r2SCAN+U+rVV10 run on chromium(II) phosphate (Cr₃(PO₄)₂) (C2) finished: ρ_calc = 3.94 g cm⁻³, formation energy ΔE_cp relative to the most competing phases = 97 meV/atom
DFT (r2SCAN) run on PbMgO3 (R-3) finished: shear modulus μ = 66 GPa, Young's modulus = 171 GPa
DFT (r2SCAN) run on Li₂EuN₂ (P3̄m1) finished: shear modulus μ = 66.2 GPa, Young's modulus = 162 GPa
r2SCANh run on AgFe(CO₃)₂ (R3̄) finished: magnetization M = 0.0 μB per atom